{"compound": "gas-phase reaction TaF5(PMe3) → TaF5 + PMe3", "method": "PBE0-D3(BJ)", "Ta-L bond length in the reactant (L = leaving ligand, bound through P) [angstrom]": 2.705, "total bond order to the leaving ligand (Wiberg-Mayer analysis)": 0.46, "relaxed bond stiffness (inverse compliance) of the bond being cleaved [N/m]": 103, "Σq_Bader over the atoms of the leaving ligand, reactant state [e]": 0.23, "De (frozen fragment geometries) [kJ mol⁻¹]": 185}